Formula	Case	Functional	Remark	Diffusion barrier of the Rh self-interstitial along [-101] [eV]	Diffusion barrier of the Rh self-interstitial along [1-21] [eV]
Rh self-diffusion along the coincidence interface of Rh(111) with N-terminated wurtzite AlN(000-1)	matched at 4:3 surface cells, rotated by 30°, AlN strained by -0.1% and -0.1%	DFT-r2SCAN	this method missed its lab check; an idealized interface; may depend on the cell's width	0.03	0.03